| Compound | Symmetry | System | Method | Result |
|---|---|---|---|---|
| CsCl-type PbSe(2 1 1) surface | - | outermost layer PbSe, subsurface PbSe | r²SCAN+rVV10 | displacement of surface lead atoms away from the middle of the slab -0.24 angstrom; displacement of surface selenium atoms away from the middle of the slab 0.18 angstrom |
| orthorhombic Ba2O4Si(1 0 1) surface | Pnma, No. 62 | outermost layer 2 O, subsurface Ba | r2SCAN | displacement of surface oxygen atoms away from the middle of the slab -0.21 angstrom |
| CNb10Si6(10-10) surface | P-31m, No. 162 | outermost layer 2 Si, subsurface 2 Nb | r2SCAN | displacement of surface silicon atoms away from the middle of the slab -0.01 angstrom |
| Ir2ScY(1 0 0) surface | P4/mmm, No. 123 | outermost layer half a layer of Ir, subsurface YSc | r2SCAN | displacement of surface iridium atoms away from the middle of the slab -0.36 angstrom |
| Ba3Bi2(PO4)4 | C2/c | (100) surface, ending in half a plane of Ba over O | r2SCAN | displacement of surface barium atoms away from the middle of the slab -0.47 angstrom |
| beta-O9P2Zr2(0 0 1) surface | - | outermost layer O, subsurface P | r2SCAN | displacement of surface oxygen atoms away from the middle of the slab 0.02 angstrom |
| AgVP2O7 | P21/c | (100) surface, ending in O over O and P | r²SCAN+U | displacement of surface oxygen atoms away from the middle of the slab -0.06 angstrom |
| C4Ta5Ti(0 0 1) surface | C2/m, No. 12 | outermost layer half a layer of Ta, subsurface Ta and C | r2SCAN | displacement of surface tantalum atoms away from the middle of the slab -0.19 angstrom |
| As2Ba2S5(2 1 0) surface | Pca21, No. 29 | outermost layer Ba (out of Ba4S2), subsurface S, S (out of AsS3), half a layer of S, AsS2 (out of AsS3), AsS2, Ba3S2 (out of Ba4S2) and As | r²SCAN+rVV10 | displacement of surface barium atoms away from the middle of the slab -0.23 angstrom |
| rocksalt PbPo(1 1 0) surface | - | outermost layer half a layer of PbPo, subsurface PbPo | r²SCAN+rVV10 | displacement of surface lead atoms away from the middle of the slab -0.39 angstrom; displacement of surface polonium atoms away from the middle of the slab 0.03 angstrom |
| Pd5S2(1 0 0) surface | C2/c, No. 15 | outermost layer half a layer of Pd, subsurface Pd and S | r2SCAN | displacement of surface palladium atoms away from the middle of the slab -0.75 angstrom |
| BiSc2IrO8 | Cmmm | (100) surface, ending in O over O | r2SCAN | displacement of surface oxygen atoms away from the middle of the slab -0.12 angstrom |
| HO8P2RbZn2(0 0 1) surface | P-1, No. 2 | outermost layer H, subsurface O and PO | r2SCAN | displacement of surface hydrogen atoms away from the middle of the slab 0.12 angstrom |
| C5Sc7(1 0 1) surface | C2/m, No. 12 | outermost layer Sc, subsurface Sc and Sc | r2SCAN | displacement of surface scandium atoms away from the middle of the slab -0.23 angstrom |
| Al2H4O9Si2(0 1 0) surface | Cc, No. 9 | outermost layer SiO (out of AlSiO2H), subsurface O, O, H, AlOH (out of AlSiO2H) and SiO2 | r²SCAN+rVV10 | displacement of surface silicon atoms away from the middle of the slab -0.75 angstrom; displacement of surface oxygen atoms away from the middle of the slab -0.17 angstrom |
| Al2S2Te(1 1 0) surface | I41md, No. 109 | outermost layer S, subsurface Al | r²SCAN+rVV10 | displacement of surface sulfur atoms away from the middle of the slab 0.13 angstrom |
| O6WY2(0 1 0) surface | P212121, No. 19 | outermost layer Y, subsurface O | r2SCAN | displacement of surface yttrium atoms away from the middle of the slab -1.35 angstrom |
| NOZr3(10-10) surface | R-3, No. 148 | outermost layer half a layer of NOZr3, subsurface NOZr3 | r2SCAN | displacement of surface zirconium atoms away from the middle of the slab -0.13 angstrom; displacement of surface nitrogen atoms away from the middle of the slab -0.13 angstrom; displacement of surface oxygen atoms away from the middle of the slab -0.11 angstrom |
| AgTe3(1 0 0) surface | Im-3m, No. 229 | outermost layer AgTe3, subsurface AgTe3 | r²SCAN+rVV10 | displacement of surface silver atoms away from the middle of the slab -0.21 angstrom |
| TeO2 | P-1 | (100) surface, ending in TeO over O | r²SCAN+rVV10 | displacement of surface tellurium atoms away from the middle of the slab -0.08 angstrom; displacement of surface oxygen atoms away from the middle of the slab 0.20 angstrom |
| Bi4SeY5(1 0 0) surface | I4/m, No. 87 | outermost layer half a layer of YSe, subsurface YBi | r²SCAN+rVV10 | displacement of surface yttrium atoms away from the middle of the slab -0.28 angstrom; displacement of surface selenium atoms away from the middle of the slab -0.11 angstrom |
| AsEuNaS4(1 2 0) surface | Ama2, No. 40 | outermost layer half a layer of S, subsurface half a layer of EuS2, half a layer of S and As | r2SCAN | displacement of surface sulfur atoms away from the middle of the slab 0.01 angstrom |
| Au6ScY(0 1 0) surface | Pmm2, No. 25 | outermost layer half a layer of ScAu, subsurface 2 Au | r2SCAN | displacement of surface scandium atoms away from the middle of the slab -0.46 angstrom; displacement of surface gold atoms away from the middle of the slab -0.11 angstrom |
| β-K2SO4-type Cl4Cs2Zn(1 0 0) surface | - | outermost layer Cs, subsurface 2 Cl, Cl, Zn and Cs | r²SCAN+rVV10 | displacement of surface cesium atoms away from the middle of the slab 0.07 angstrom |